Simulation summary

With r²SCAN, we obtain for monoclinic Zn4ZrTiO8 [#12] an average Zn Bader charge of 1.35 e, an average Zr Bader charge of 2.65 e, an average Ti Bader charge of 2.34 e and an average O Bader charge of -1.30 e.

With r²SCAN, we obtain for orthorhombic Ca2Au5Ga4 [#69] an average Ca Bader charge of 1.48 e, an average Au Bader charge of -0.86 e and an average Ga Bader charge of 0.34 e.

With r2SCAN+rVV10, we obtain for rhombohedral PtO2 [#166] an average Pt Bader charge of 1.59 e and an average O Bader charge of -0.80 e.

With r²SCAN, we obtain for orthorhombic LaY5In6 [#71] an average La Bader charge of 1.09 e, an average Y Bader charge of 1.42 e and an average In Bader charge of -1.36 e.

Calculations on cubic Sc3Ni2Al [#227] with r²SCAN yield an average Sc Bader charge of 1.23 e, an average Ni Bader charge of -2.00 e and an average Al Bader charge of 0.99 e.

Calculations on trigonal Bi4CdSe7 [#164] with r2SCAN+rVV10 yield an average Bi Bader charge of 1.11 e, an average Cd Bader charge of 0.87 e and an average Se Bader charge of -0.76 e.

Calculations on tetragonal Sr8Bi5S [#82] with r2SCAN+rVV10 yield an average Sr Bader charge of 1.37 e, an average Bi Bader charge of -1.87 e and an average S Bader charge of -1.59 e.

With r²SCAN, we obtain for tetragonal SrNi4Au8 [#139] an average Sr Bader charge of 1.46 e, an average Ni Bader charge of 0.28 e and an average Au Bader charge of -0.32 e.

Calculations on tetragonal HgCd(SeCN)4 [#82] with r²SCAN yield an average Hg Bader charge of 0.47 e, an average Cd Bader charge of 1.40 e, an average C Bader charge of 0.79 e, an average N Bader charge of -1.40 e and an average Se Bader charge of 0.14 e.

Calculations on trigonal Sr2YSe3 [#164] with r2SCAN+rVV10 yield an average Sr Bader charge of 1.45 e, an average Y Bader charge of 1.78 e and an average Se Bader charge of -1.56 e.

With r2SCAN+U, we obtain for triclinic Ag4CoF7 [#2] an average Ag Bader charge of 0.78 e, an average Co Bader charge of 1.94 e and an average F Bader charge of -0.73 e.

Calculations on orthorhombic HfCr6Ga6 [#44] with r²SCAN yield an average Hf Bader charge of 1.48 e, an average Cr Bader charge of 0.31 e and an average Ga Bader charge of -0.56 e.

With r²SCAN, we obtain for orthorhombic BaSrAuGeSi2 [#69] an average Ba Bader charge of 1.23 e, an average Sr Bader charge of 1.44 e, an average Au Bader charge of -1.18 e, an average Ge Bader charge of -0.74 e and an average Si Bader charge of -0.37 e.

Calculations on monoclinic Pb2ZrTiO6 [#8] with r²SCAN yield an average Pb Bader charge of 1.40 e, an average Zr Bader charge of 2.66 e, an average Ti Bader charge of 2.29 e and an average O Bader charge of -1.29 e.

Calculations on rhombohedral K4Y3NpS8 [#166] with r2SCAN+rVV10 yield an average K Bader charge of 0.80 e, an average Y Bader charge of 2.03 e, an average Np Bader charge of 1.89 e and an average S Bader charge of -1.40 e.

With r²SCAN, we obtain for Sc8Zr4In [C2/m] an average Sc Bader charge of 0.90 e, an average Zr Bader charge of -1.37 e and an average In Bader charge of -1.66 e.